{"compound": "amorphous mixed oxide of indium, gallium and zinc in the atomic proportions 1:1:4", "system": "In atom (bonded to 5 O; 3.93 Å from the defect) at interstitial H (charge -1; as H on metal; nearest metals Ga at 1.5 Å, Ga at 2.3 Å, Zn at 2.5 Å, Zn at 3.0 Å and Ga at 3.1 Å)", "method": "DFT (r2SCAN)", "remark": "such values missed their lab check, which had only other elements; a learned potential made the glass; usually not the lowest form at this charge", "indium-115 quadrupolar coupling C_Q [MHz]": 61, "quadrupolar asymmetry parameter η_Q": 0.64}
{"compound": "gaseous MoCl4Br⁺", "system": "singlet, cation of: bromotetrachloromolybdenum", "method": "ωB97X-D3(BJ)", "centre-to-ligand Mo–Cl distance [angstrom]": 2.212, "Mo–Br distance [angstrom]": 2.268, "smallest angle between Mo–Br and Mo–Cl bonds at the same Mo atom [degrees]": 104, "largest Br–Mo–Cl bond angle [degrees]": 107, "smallest Cl–Mo–Cl valence angle [degrees]": 86, "max. bond angle Cl-Mo-Cl [degrees]": 153}
{"compound": "B2H6 adsorbed on bare RuAl(110)", "system": "coverage 1.00 per nm², reacted: split into B2H4 (on Ru) and 2 × H (on Ru), 3 B-H bonds opened", "method": "vdW-DF2", "remark": "the same calculation in r2SCAN+rVV10 missed its lab check; other products may be lower", "adsorption energy with surface reaction, referenced to the gas-phase molecule (exothermic negative) [eV]": -1.25}
{"compound": "single Y atom on unsupported graphene with a six-carbon hole (one ring) functionalized with H, one per rim atom on all 6 rim atoms", "method": "r²SCAN+rVV10", "remark": "this method missed its lab check", "E_b at the lowest-energy site, relative to the free atom (positive = bound) [eV]": 2.16, "relative energy of the permeation transition state (reference: isolated atom) [eV]": -1.10, "energy relative to bulk Y at its deepest site [eV]": 2.17, "transition-state energy of through-layer migration, bulk yttrium as reference [eV]": 3.24, "energy at the global minimum site vs. adatom on the pristine sheet [eV]": -0.41, "ΔE_TS for passing through the sheet (ref. adatom on pristine sheet) [eV]": 0.65}
{"compound": "amorphous In-Ga-Zn oxide (In:Ga:Zn = 3:1:2)", "system": "O atom (bonded to 2 In and 1 Ga at 1.85 to 2.22 Å), defect-free, quenched sample 7", "method": "LAK on r²SCAN geometries", "remark": "such values missed their lab check; a learned potential made the glass", "¹⁷O quadrupolar coupling constant C_Q [MHz]": 4.48}
{"compound": "gaseous TaHCl⁻", "system": "triplet, anion of: chlorohydridotantalum", "method": "B2GP-PLYP-D3(BJ)//ωB97X-D3(BJ)", "remark": "a ground state's spin is unsure", "electronic energy of the S = 2 state relative to the S = 1 state [eV]": 0.35}
{"compound": "pyrrole adsorbed on bare Ge(100), with buckled dimers (p(2×2))", "system": "coverage 0.78 per nm², intact", "method": "RPBE-D3//r²SCAN+rVV10", "remark": "the same calculation in r2SCAN+rVV10 missed its lab check", "adsorption energy, negative when adsorption is favourable [eV]": -0.72}
{"compound": "pristine Cu(111)", "system": "reaction [C2H5O]* + HfCp(NMe2)3 → NMe2* + [C2H5O]Hf(C5H5)(NMe2)2 (HfCp(NMe2)3 = (cyclopentadienyl)tris(dimethylamido)hafnium) at a full inhibitor layer of ethanol (bound by EtOH → C2H5O* + ½ H2; 4.7 per nm²), less one molecule per cell,, 1.48 nm² cell, gas at 10 Pa", "method": "transition-state theory on r²SCAN+rVV10", "remark": "not checked against measurements; from a constrained structure, not a true saddle; with estimated vibrations", "activation energy for reaction out of the adsorbed state from the Arrhenius equation at 250 °C [eV]": 0.64, "log₁₀ of the Arrhenius prefactor for the surface reaction starting from the adsorbed state, in s⁻¹, at 250 °C": 12.7, "common logarithm of the forward reaction rate coefficient (per second, from the adsorbed state) at 250 °C": 6.6, "log10 of the reverse rate constant in s⁻¹ at 250 °C": 3.7, "log10 of the probability of reaction per gas-surface collision at 250 °C": -5.2}
{"compound": "Al", "space_group": "Fm-3m, cubic", "method": "PBEsol + transition-state theory with r²SCAN vibrations", "remark": "the same calculation in r2SCAN missed its lab check on diffusion in compounds, but not in pure metals", "local Arrhenius slope at 300 °C, as an activation energy, of the net-transport (not tracer) diffusivity of Al [eV]": 1.41, "log₁₀ of the Al diffusivity for net mass transport (not the tracer diffusivity) in cm²/s at 100 °C": -19.8, "log₁₀ of the Al diffusivity for net mass transport (not the tracer diffusivity) in cm²/s at 300 °C": -13.2, "log₁₀ of the Al diffusivity for net mass transport (not the tracer diffusivity) in cm²/s at 400 °C": -11.3}
{"compound": "a-InGaZnO₄ (cooling rate 270 K/ps)", "system": "Ga atom (bonded to 5 O at 1.83 to 2.05 Å), defect-free, quenched sample 8", "method": "LAK on r²SCAN geometries", "remark": "such values missed their lab check; a learned potential made the glass", "gallium-71 quadrupolar coupling C_Q [MHz]": -17.3}
{"compound": "abstraction RhCl(PF₃)₂(g) + CH₃(g) → Rh(PF₃)₂(g) + CH₃Cl(g)", "method": "r²SCAN-D4//ωB97X-D3(BJ)", "remark": "the same calculation in ωB97M-V missed its lab check on activation energies; the saddle lies below the separated products", "enthalpy of the doublet transition state relative to the separated reactants at 298 K [kJ mol⁻¹]": 22.6}
{"compound": "Si", "space_group": "Fd-3m, cubic", "system": "Bi replacing Si at the coherent twin interface with (111) twin plane, charge +1", "method": "HSE06 on r²SCAN geometries (VASP)", "remark": "not checked against measurements", "segregation energy at the site closest to the fault plane (negative = bound) [eV]": -0.063}
{"compound": "isolated neutral Sc–Kr atom pair", "system": "lowest electronic state found", "method": "scalar-relativistic r²SCAN", "E(next) − E(lowest) for the electron configurations found at R = 0.25 Å [eV]": 0.02, "E(next) − E(lowest) for the electron configurations found at R = 0.3 Å [eV]": 0.02, "E(next) − E(lowest) for the electron configurations found at R = 0.35 Å [eV]": 0.10, "E(next) − E(lowest) for the electron configurations found at R = 0.7 Å [eV]": 0.70, "E(next) − E(lowest) for the electron configurations found at R = 0.9 Å [eV]": 0.08, "E(next) − E(lowest) for the electron configurations found at R = 1 Å [eV]": 0.47}
{"compound": "bare TiN (100) substrate", "system": "C atom (bonded to 3 F and C) of intact adsorbed CF3COOH, coverage 0.86 per nm²", "method": "r²SCAN on r²SCAN+rVV10 geometries", "remark": "at best metastable, as a reacted form is lower", "C Bader charge (ground state) [e]": 1.75, "q_Bader(C) with the core hole (hole charge included) [e]": 0.78, "Bader electrons gained by the adsorbate upon core-hole creation (overestimates the charge transfer)": 0.73}
{"compound": "the gas-phase dissociative electron attachment e⁻ + Hf(NH2)(NMe2)3 → Hf(NMe2)3⁻ + NH2", "method": "r²SCAN-D4//ωB97X-D3(BJ)", "remark": "not checked against measurements", "thermochemical reaction threshold ΔE(0 K) [eV]": 4.32}
{"compound": "monoclinic (P21/c) HfO2 with B on 6.25% of the cation sites and compensating vacancies on 1.56% of the O sites", "system": "stress-free, one quasi-random Hf30B2O63 cell", "method": "r²SCAN+rVV10", "remark": "not checked against measurements", "mean optical dielectric constant": 4.42}
{"compound": "MeSH adsorbed on bare RuO2(110)", "system": "coverage 0.85 per nm², reacted: split into CH3S (on Ru) and H (on O), 1 S-H bond opened", "method": "RPBE", "remark": "the same calculation in r2SCAN+rVV10 missed its lab check; the slab's magnetism is unchecked; other products may be lower", "adsorption energy with surface reaction, referenced to the gas-phase molecule (exothermic negative) [eV]": -1.31}
{"compound": "a Si dangling bond (backed by three N) near the interface of Si3N4 on the polar faces of GaN", "system": "1.0 Å into the amorphous Si3N4 from interface 2, the N face, (000-1), of GaN against Si3N4, total charge 0, reaction: Si-H → bare Si + H on a nearby anion", "method": "HISS + transition-state theory with a kT/h prefactor", "remark": "one path at one site in one model; the bonds that change differ from those named; not checked against measurements", "order of magnitude, log10(k/s⁻¹), of the forward rate with zero-point vibrational energy correction at 125 °C": -12.6, "order of magnitude, log10(k/s⁻¹), of the forward rate with zero-point vibrational energy correction at 400 °C": -1.9, "log10 k_−1 (k_−1 in s⁻¹, reverse step, ZPE-corrected) at 125 °C": 5.0, "log10 k_−1 (k_−1 in s⁻¹, reverse step, ZPE-corrected) at 400 °C": 8.4}
{"compound": "ferroelectric orthorhombic HfO₂", "system": "point defect Al_Hf, charge 0, spin 1/2, about C1 symmetry, nucleus: O with 1 Al at 1.97 Å and 2 Hf at 2.36 to 2.44 Å, with the most spin", "method": "hybrid DFT (HSE06)", "remark": "a lower, rearranged state exists; the electron may be partly the host's own", "a_iso(¹⁷O) [MHz]": -50.5, "oxygen-17 anisotropic hyperfine constant b, defined by A∥ = a + 2b [MHz]": -124, "C_Q(¹⁷O) [MHz]": -13.3, "electric field gradient asymmetry parameter": 0.29, "net spin within the atom's Voronoi cell [electrons]": 0.822, "s contribution to the site's PAW-sphere spin magnetisation [electrons]": 0.012}
{"compound": "reaction 3 Rh(acac)3(g) + 4 SiH4(g) → Rh3Si4(s) + 9 CH3CCH(g) + 9 CH2CO(g) + 7/2 H2(g) + 9 H2O(g)", "system": "acac: acetylacetonate", "method": "ωB97M(2) with measured sublimation enthalpies and rev-vdW-DF2's formation energy of the solid", "remark": "the same calculation in ωB97M-V missed its lab check", "reaction enthalpy at 298 K [eV]": 19.11}
{"compound": "In–As bond scission in In(OH)₂(H₂O)-AsH₂, a molecular model of InAs, via acidic hydrolysis with H₃O⁺ in water", "system": "3 further explicit waters, etchant at 1 mol/L, hydrolysis", "method": "DLPNO-CCSD(T)/CBS//B3LYP-D4 plus ωB97M-V/SMD solvation", "remark": "this method missed its lab check; includes the metal's uptake of water; the metal may hold too few waters", "Gibbs free energy of the reactant complex relative to the separated reactants at 25 °C [kJ mol⁻¹]": -34.2, "Gibbs energy of the first transition state relative to the separated reactants (3 H transfers, 25 °C) [kJ/mol]": 75.8, "Gibbs free energy of the intermediate (bond intact, no new ligand other than water on the metal) relative to the separated reactants at 25 °C [kJ mol⁻¹]": 16.6, "relative free energy of TS2 at 25 °C (In-As cleavage, separated reactants taken as zero) [kJ mol⁻¹]": 28.9, "ΔG(separated reactants → product complex) at 25 °C [kJ mol⁻¹]": 18.4}
{"compound": "silicon-rich hydrogenated amorphous silicon nitride (SiN:H) with 13% H (modelled as Si52N56H16)", "system": "reaction Si-N + NH3 → Si-NH2 + H-N of one molecule with one Si-N bond, at one 1.75 Å bond picked for a low transition state, with the attacked Si bonded to 3 N and 1 Si, and the leaving N to 1 H and 2 Si at angles of 109° and 123° to the bond", "method": "r²SCAN on r²SCAN+rVV10 geometries", "remark": "not checked against measurements; the glass is a bond-switching model", "pre-reactive complex energy relative to the separated reactants (free molecule and empty glass) [eV]": -0.67}
{"compound": "OH-terminated SiO₂(101) (α-cristobalite, single silanols, 4.9 OH nm⁻²)", "system": "etch step (*O)3SiF + H2O(g) + H2O(g) → (*O)2SiF(OH) + *OH + H2O(g) (H2O breaking the Si-O back bond, with a second H2O as the proton's relay), 1.63 nm² cell", "method": "HSE06-D3(BJ)//r²SCAN+rVV10 with a ωB97M-V cluster correction", "remark": "not checked against measurements; a better way to the gas may need less", "desorption energy of the gas-phase product [eV]": 0.44}
{"compound": "gaseous Ru(acac)Cl(CO)2", "system": "acac: acetylacetonate", "method": "ωB97X-D3(BJ)", "net dipole moment [D]": 6.25}
{"compound": "clean molybdenum (110) surface", "system": "ordered monolayer of the alkyne C14H26 (R-C≡CH → RCC* + ½ H2, R = dodecyl)", "method": "BEEF-vdW on rev-vdW-DF2 geometries", "remark": "this kind of calculation missed its lab check", "optimal packing density among 3.58, 4.09 and 4.77 (lowest energy per molecule) [molecules/nm²]": 3.58}
{"compound": "Zn₂SiO₄ in the amorphous state", "system": "reaction Zn-O + H2O → Zn-OH + H-O of one molecule with one Zn-O bond, at one 1.96 Å bond picked as typical, with the attacked Zn bonded to 4 O, and the leaving O to 1 Si and 2 Zn at angles of 113° and 121° to the bond", "method": "PBE0-D3(BJ) on r²SCAN+rVV10 geometries", "remark": "barely checked against measurements; a learned potential made the glass; other bonds change too; probably about 0.2 eV too low, to judge by coupled cluster on molecules; the search is unsure in glasses with a metal", "transition-state energy relative to the gas-phase molecule and pristine glass [eV]": 0.80, "reaction barrier measured from the molecule's most stable state beside the bond [eV]": 1.09}
{"compound": "amorphous mixed oxide of indium, gallium and zinc in the atomic proportions 4:2:3", "system": "O atom (bonded to 1 In, 1 Ga and 1 Zn; 3.31 Å from the defect) at interstitial H (charge -1; as a hydroxyl; nearest metals Zn at 2.3 Å, Ga at 2.5 Å, Zn at 2.6 Å, In at 2.8 Å and Zn at 2.9 Å)", "method": "LAK on r²SCAN geometries", "remark": "such values missed their lab check; a learned potential made the glass; it may ionize in a larger cell; metals trap two of the electrons, and in HSE06 such forms are almost never as stable as charge +1; includes a lasting rearrangement of the glass", "¹⁷O quadrupolar coupling constant C_Q [MHz]": 4.52}
{"compound": "monoclinic HfO2(001) on amorphous SiO2", "system": "O atom (bonded to 1 Si at 1.61 Å and 2 Hf at 2.25 to 2.31 Å; 4.6 Å from the defect's centre; 0.2 Å into the monoclinic HfO2 from the interface) at an O vacancy with 2 La in place of 2 Hf beside it (charge -1; spin moment 1 μB; 0.9 Å into the monoclinic HfO2 from the interface) in a stack", "method": "PBEsol ΔSCF on HSE06 geometries", "remark": "atoms' shifts narrowly missed their lab check; one small model of the interface; includes a wider rearrangement of the stack", "initial-state binding-energy shift ΔE_init of O 1s w.r.t. the interior average of pristine monoclinic-phase HfO₂ [eV]": -0.33, "total minus initial-state O 1s binding-energy shift, both referenced to the average inside monoclinic HfO₂ without the defect [eV]": 0.63}
{"compound": "dissociation of adsorbed TiCl₃ into adsorbed TiCl₂ and Cl on the Si-terminated (111) surface of C54-phase TiSi₂ with 13.2 preadsorbed Si atoms per nm²", "system": "1.36 nm² cell", "method": "harmonic transition-state theory on RPBE//rev-vdW-DF2", "remark": "the search may have missed a lower arrangement of the layer", "log10 k_f(200 °C) in s⁻¹": -0.6, "log10 k_f(300 °C) in s⁻¹": 1.6, "log10 k_f(400 °C) in s⁻¹": 3.2}
{"compound": "clean beta-phase Ga₂O₃(010) substrate after Cl₂ adsorption", "system": "coverage 0.73 per nm², intact", "method": "RPBE-D3//r²SCAN+rVV10", "remark": "not checked against measurements; the surface is metastable, as it has a lower form; at best metastable, as a reacted form is lower in r2SCAN+rVV10", "adsorption energy, negative when adsorption is favourable [eV]": -0.63}
{"compound": "alpha-Al₂O₃", "system": "In hopping between interstitial positions, path: the lowest for long-range travel, charge +3", "method": "DFT (r2SCAN)", "remark": "not checked against measurements", "minimum eigenvalue of ΔP_ij = P_ij(saddle) − ⟨P_ij(ground state)⟩, averaged over orientations, P being the elastic dipole tensor (positive for expansion) [eV]": -11.9, "intermediate principal component of the activation elastic dipole, saddle point minus orientation-averaged ground state (positive if it expands the crystal) [eV]": 0.6, "highest principal value of the activation elastic dipole tensor (saddle point minus orientation-averaged ground state, positive for expansion) [eV]": 40.2}
{"compound": "the aqueous equilibrium [MoO2(C3H3O4)(OH)(H2O)] ⇌ [MoO2(C3H2O4)(OH)(H2O)]⁻ + H⁺", "system": "ligand, in any protonation state: malonate", "method": "r²SCAN-D4/SMD//B3LYP-D4 with no outer waters and a literature proton hydration energy", "remark": "the same calculation in ωB97M-V/SMD missed its lab check; the method's mean absolute error on like measurements is 4.0 log units", "acidity constant pK_a at 25 °C": -2.5}